First-principles data

Q: What does r2SCAN+rVV10 give for a Co$_{\mathrm{Pt}}$ center in MgTiIrPt (space group I$\bar{4}$m2, No. 119) (1 out of 8) (remark: doubtful: the average over energy may be far from the value at the Fermi level itself, and can even change the other way)?
A: The N(E) within ~0.4 eV of E$_F$ is 0.299 states/eV per atom.

Q: What does WC give for LuCuO$_3$ (space group R$\bar{3}$c, No. 167)?
A: The N(E) within ~0.4 eV of E$_F$ is 0.278 states/eV per atom.